Computed values

* SiSeF8 (#1): r2SCAN+rVV10 formation energy from the elements -2.61 eV/atom
* YBeZrN3 (Cmcm), no spin: r2SCAN formation energy from the elements -1.64 eV/atom
* carbon dioxide (#60): r2SCAN formation energy from the elements -1.35 eV/atom
* Si3B22C4 (Cm): r2SCAN formation energy from the elements -0.04 eV/atom
* Th11Os8Ta2B2O20 (#123): r2SCAN formation energy from the elements -3.01 eV/atom
* La5Al12 (#119): r2SCAN formation energy from the elements -0.49 eV/atom
* CoCu2GeAs3 (#7): r2SCAN+rVV10 formation energy from the elements 0.01 eV/atom
* Zn2Ti2O5 (#10): r2SCAN+U formation energy from the elements -2.31 eV/atom
* ZrTiCr2As2 (#26): r2SCAN formation energy from the elements -0.71 eV/atom
* Mn2BeSi3 (#99): r2SCAN formation energy from the elements -0.26 eV/atom
* ZnAl2Si2 (P42/nmc): r2SCAN formation energy from the elements 0.14 eV/atom
* Gd3YHf3O11 (P1): r2SCAN formation energy from the elements -3.62 eV/atom
* farringtonite-type cobaltous phosphate (#14): r2SCAN+U formation energy from the elements -2.04 eV/atom
* Ba5CuC2O2 (#10): r2SCAN formation energy from the elements -0.71 eV/atom
* MoSbO5 (#14), without spin polarization: r2SCAN+rVV10 formation energy from the elements -1.78 eV/atom
* ordered In0.5Al0.5As (#33): r2SCAN+rVV10 formation energy from the elements -0.48 eV/atom